With HSE06 hybrid DFT, we obtain for VW5N6 in P-6m2 an atomic volume of 9.8 Å³ per atom.
Calculations on InGaPSb in P3m1 (-1% biaxial strain in the (0001) plane) with r2SCAN meta-GGA yield an atomic volume of 27.0 Å³ per atom.
Calculations on CoGe2 in Fm-3m (on the lattice of CoSi2) with r2SCAN meta-GGA (remark: without LO-TO splitting) yield a top zone-centre optical mode of 317 cm-1.
With HSE06 hybrid DFT, we obtain for LaGe2NbO8 in I-4 a calculated minimum direct band gap of 4.397 eV and an orientationally averaged effective hole mass (harmonic average) of 1.358 m_0.
With PET-OMAD-S (machine-learned potential), we obtain for TaSiAs in P4/nmm a C44 of 99.27 GPa, a Poisson's ratio (Voigt–Reuss–Hill average) of 0.256, a polycrystalline longitudinal elastic wave velocity vl of 5.393 km s⁻¹, an aggregate shear-wave velocity VS of 3.090 km s⁻¹ and a θD from the mean sound velocity of 406.9 K.
Calculations on CaSrRbO6I in R3 with r2SCAN meta-GGA yield a formation energy of -1.89 eV atom⁻¹.
With GGA-PBEsol, we obtain for AlY3Sb4 in R3m (remark: doubtful) an average high-frequency dielectric constant of 9.801 and an orientationally averaged refractive index in the long-wavelength limit of 3.131.
Calculations on TiAu3In2 in P4/mmm with optB86b-vdW yield a DOS near EF (about ±0.2 eV) of 0.470 states/eV per atom, a spin polarization ratio near the Fermi energy of 15.29 % and a largest on-site spin moment of 0.685 μB.
With RPA@r2SCAN, we obtain for Al2PAs in R3m a formation energy of -0.73 eV atom⁻¹.
With M05-2X, we obtain for Zn6Te5S in Cm (+1% equibiaxial strain in (001)) a calculated band-gap energy of 4.18 eV.
Calculations on CdInAlSe3Te in P1 (+3.6% uniaxial strain along [100]) with GGA-PBEsol yield a calculated minimum direct band gap of 1.171 eV.
With r2SCAN meta-GGA, we obtain for Zr2TiMo3N6 in P312 a calculated band-gap energy of 0.00 eV.